Simulation summary

compound	symmetry	system	method	result
Zr4SnC3	P63/mmc	-	r2SCAN	D_calc 6.92 g/cm3; decomposition energy ΔEd (compound minus competing phases) -1 meV per atom; E_coh per atom 7.07 eV/atom; DOS(EF) 0.29 per eV per atom
hexagonal Tm6ZnSb2	P-62m	-	r2SCAN	shear modulus 39 GPa; tensile modulus 97 GPa
cubic NaBaGeTaO6	F-43m	-	HSE06	calculated electronic band gap 5.30 eV
triclinic Zn3GeTe5	P1	V_{Ge} (q = 0), germanium chemical potential at its upper limit	r2SCAN+rVV10	defect formation energy 2.03 eV
Nb2MnCo5B2	P4/mbm	-	r2SCAN	shear modulus 139 GPa; tensile modulus 348 GPa
Re2B2C	P63/mmc	-	r2SCAN	bulk modulus B0 389 GPa
trigonal Hg2Sc6N3S2	P-3m1	-	r2SCAN	magnetization M 0.00 μ_B/atom
rhombohedral CsNi2Te3	R-3m	compare: mixture	LDA against the same mixture relaxed again	ΔE_LDA vs. competing-phase mixture 58 meV per atom
CsTi3Bi4Se	P6/mmm	-	r2SCAN+rVV10	shear modulus 17 GPa; tensile modulus 42 GPa
WRu2Ir	Ama2	-	r2SCAN	E_f -0.23 eV/atom
tetragonal Zr2TiGeO8	I-4	-	r2SCAN	cell volume per atom 10.6 Å^3/atom
cubic Cu3Ge2Ta2O12(100)	Pn-3	-	r2SCAN+U	ionization energy 6.38 eV
tetragonal NaLaBe4N4	I422	-	HSE06	cell volume per atom 11.0 Å^3/atom
Pr2Ni2I	P63/mmc	-	r2SCAN	D_calc 6.92 g/cm3; decomposition energy ΔEd (compound minus competing phases) -72 meV per atom; DOS(EF) 0.90 per eV per atom
triclinic Al7IrW12O48	P1	-	r2SCAN	bulk modulus B0 50 GPa
cubic Ta3RuSn2C	Fd-3m	-	PBEsol	E_f -0.28 eV/atom